DFT results

According to a learned potential, on a structure that the potential relaxed and DFT didn't, rhombohedral Cu₃La₃BaIO₁₂ (R-3c, rhombohedral) has a volume of the MLFF-optimized structure without DFT optimization of 12.66 Å³ per atom, a MLFF formation energy E_form of the MLFF-optimised structure without DFT re-optimisation of -2.087 eV per atom and a machine-learned force field energy above the hull of competing phases (MLFF-optimised geometry, not optimised by DFT) of 93 meV atom⁻¹.